Li2PbO3 [C2/m] by DFT (PBE) => volume per atom 11.3 A^3/atom
LaNb3O6 [P-62m, hexagonal] by r2SCAN meta-GGA => volume per atom 13.6 A^3/atom
NaPb3Se4 [Pm-3m] by r2SCAN meta-GGA => volume per atom 27.6 A^3/atom
ZrFe4Si2 [P4_2/mnm, tetragonal], spin-paired calculation by r2SCAN meta-GGA => volume per atom 12.3 A^3/atom